Computed values

When a self-supporting film (orientation (010), thickness 1.08 nm) of orthorhombic platinum silicide (PtSi) (Pnma, no. 62) (thickness 6 ML, temperature 300 K, current direction [001]) is calculated with PBEsol on rescaled r2SCAN geometries (remark: not checked against measurements), the Sharvin conductance per unit width with E_F shifted by -0.2 eV is 3.26 G₀/nm, the Sharvin conductance per unit width with E_F shifted by -0.1 eV is 4.52 G₀/nm, the Sharvin conductance per unit width with E_F shifted by +0.1 eV is 4.92 G₀/nm and the Sharvin conductance per unit width with E_F shifted by +0.2 eV is 5.13 G₀/nm.
When a free-standing 0.67 nm thick (110) film of Rh (Fm-3m) (5 atomic layers, with 9.8 O atoms/nm² adsorbed in an ordered layer on the top face, 300 K, current along [001]) is calculated with RPBE on rescaled r2SCAN geometries (remark: not checked against measurements; functionals differ widely on its moments), the ballistic-limit G/W is 8.52 G₀/nm, the G_ballistic/A is 0.969 ×10¹⁵ S/m², the ballistic conductance per area normalized to the bulk value is 0.416, the electrical conductivity normalized to the bulk value for the same constant relaxation time is 0.130 and the ballistic conductance ratio G/G_clean (same crystallographic direction) is 0.624.
When a self-supporting film (orientation (0001), thickness 0.65 nm) of hexagonal osmium (Os) (P6_3/mmc, no. 194) (thickness 3 ML, temperature 300 K, current direction [11-20]) is calculated with RPBE on rescaled r2SCAN geometries (remark: not checked against measurements), the ballistic-limit G/W is 12.4 G₀/nm, the G_ballistic/A is 1.46 ×10¹⁵ S/m², the ballistic conductance per area normalized to the bulk value is 1.25 and the electrical conductivity normalized to the bulk value for the same constant relaxation time is 1.08.
When a free-standing 0.4 nm thick (110) film of NiAl (Pm-3m) (2 atomic layers, 300 K, current along [1-10]) is calculated with RPBE on rescaled r2SCAN geometries (remark: not checked against measurements), the ballistic-limit G/W is 7.11 G₀/nm, the G_ballistic/A is 1.34 ×10¹⁵ S/m², the ballistic conductance per area normalized to the bulk value is 1.34 and the electrical conductivity normalized to the bulk value for the same constant relaxation time is 1.37.
When a self-supporting film (orientation (100), thickness 1.16 nm) of cubic iridium (Ir) (Fm-3m, no. 225) (slab of 6 atomic layers, ordered F adlayer (6.7 atoms/nm²) on the top surface, 300 K, transport along [011]) is calculated with PBEsol + non-self-consistent spin-orbit coupling on rescaled r2SCAN geometries (remark: not checked against measurements), the Sharvin conductance per unit width with E_F shifted by -0.2 eV is 18.4 G₀/nm, the Sharvin conductance per unit width with E_F shifted by -0.1 eV is 17.0 G₀/nm, the Sharvin conductance per unit width with E_F shifted by +0.1 eV is 16.3 G₀/nm and the Sharvin conductance per unit width with E_F shifted by +0.2 eV is 16.3 G₀/nm.
When a self-supporting film (orientation (111), thickness 0.51 nm) of cubic cobalt monosilicide (CoSi) (P2_13, no. 198) (8 atomic layers thick, inequivalent surfaces, Co termination on top, cleaved 0.71 Å above the next Si plane, current in the [10-1] direction at 300 K) is calculated with RPBE on rescaled r2SCAN geometries (remark: not checked against measurements; a lower magnetic state may have been missed; functionals differ widely on its moments), the Sharvin conductance per unit width with E_F shifted by -0.2 eV is 1.78 G₀/nm, the Sharvin conductance per unit width with E_F shifted by -0.1 eV is 1.38 G₀/nm, the Sharvin conductance per unit width with E_F shifted by +0.1 eV is 3.00 G₀/nm and the Sharvin conductance per unit width with E_F shifted by +0.2 eV is 2.58 G₀/nm.
We ran r2SCAN on a self-supporting film (orientation (100), thickness 0.89 nm) of cubic copper (Cu) (Fm-3m, no. 225) (thickness 5 ML, temperature 300 K, current direction [011]) (remark: not checked against measurements) and found that its ballistic-limit G/W is 13.2 G₀/nm, its G_ballistic/A is 1.14 ×10¹⁵ S/m², its ballistic conductance per area normalized to the bulk value is 0.973 and its electrical conductivity normalized to the bulk value for the same constant relaxation time is 0.886.
We ran PBEsol on rescaled r2SCAN geometries on a free-standing 1.83 nm thick (111) film of W (Im-3m) (20 atomic layers, 300 K, current along [1-21]) (remark: not checked against measurements) and found that its Sharvin conductance per unit width with E_F shifted by -0.2 eV is 11.4 G₀/nm, its Sharvin conductance per unit width with E_F shifted by -0.1 eV is 10.7 G₀/nm, its Sharvin conductance per unit width with E_F shifted by +0.1 eV is 8.22 G₀/nm and its Sharvin conductance per unit width with E_F shifted by +0.2 eV is 7.98 G₀/nm.
We ran r2SCAN on a free-standing 0.95 nm thick (111) film of Au (Fm-3m) (4 atomic layers, 300 K, current along [1-21]) (remark: not checked against measurements) and found that its ballistic-limit G/W is 10.8 G₀/nm, its G_ballistic/A is 0.881 ×10¹⁵ S/m², its ballistic conductance per area normalized to the bulk value is 1.02 and its electrical conductivity normalized to the bulk value for the same constant relaxation time is 1.03.
When a self-supporting film (orientation (0001), thickness 1.71 nm) of hexagonal ruthenium (Ru) (P6_3/mmc, no. 194) (slab of 8 atomic layers, ordered O adlayer (7.9 atoms/nm²) on the top surface, 300 K, transport along [1-100]) is calculated with r2SCAN (remark: not checked against measurements), the Sharvin conductance per unit width with E_F shifted by -0.2 eV is 29.6 G₀/nm, the Sharvin conductance per unit width with E_F shifted by -0.1 eV is 28.5 G₀/nm, the Sharvin conductance per unit width with E_F shifted by +0.1 eV is 30.0 G₀/nm and the Sharvin conductance per unit width with E_F shifted by +0.2 eV is 29.9 G₀/nm.
We ran RPBE on rescaled r2SCAN geometries on a free-standing 1.13 nm thick (110) film of Al (Fm-3m) (8 atomic layers, 300 K, current along [1-10]) (remark: not checked against measurements) and found that its Sharvin conductance per unit width with E_F shifted by -0.2 eV is 20.8 G₀/nm, its Sharvin conductance per unit width with E_F shifted by -0.1 eV is 21.3 G₀/nm, its Sharvin conductance per unit width with E_F shifted by +0.1 eV is 20.1 G₀/nm and its Sharvin conductance per unit width with E_F shifted by +0.2 eV is 19.4 G₀/nm.
We ran PBEsol on rescaled r2SCAN geometries on a free-standing 0.92 nm thick (100) film of ZrN (Fm-3m) (4 atomic layers, 300 K, current along [011]) (remark: not checked against measurements) and found that its Sharvin conductance per unit width with E_F shifted by -0.2 eV is 11.3 G₀/nm, its Sharvin conductance per unit width with E_F shifted by -0.1 eV is 12.3 G₀/nm, its Sharvin conductance per unit width with E_F shifted by +0.1 eV is 13.4 G₀/nm and its Sharvin conductance per unit width with E_F shifted by +0.2 eV is 14.0 G₀/nm.